Simulation summary

[ωB97M-V/SMD//B3LYP-D4 with no outer waters] [Mn(C2H7O7P2)(H2O)4]⁺ in aqueous solution, octahedral, sextet, ligand bound by 2 phosphoryl O, protonated at alcohol O and phosphoryl O ×3; ligand, in any protonation state: 1-hydroxyethane-1,1-diphosphonate: min. WBO(Mn–O_phosphoryl) = 0.16, max WBI(Mn–O_phosphoryl) to the ligand = 0.19, WBI for the Mn–O_water bond = 0.15